According to hybrid DFT (HSE06), the Mg–B complex (Mg_Si–B_Si) in 4H-carborundum (4H polytype, charge 0, spin 3/2, on the quasi-cubic site of Si and the quasi-cubic site of Si, about C1 symmetry, nucleus: C with 3 Si at 1.85 to 1.87 Å and 1 Mg at 2.15 Å, 3.63 Å from the atom with the most spin) (remark: the ground state is unsure) has an A_iso(¹³C) of 12.8 MHz, an axial component b of the carbon-13 hyperfine tensor (A∥ = a + 2b) of 12.7 MHz, a Voronoi spin population of the atom of 0.406 electrons, a s-projected spin magnetization within the atom's PAW sphere of 0.013 electrons and a p-orbital spin population in the atom's PAW sphere of 0.220 electrons.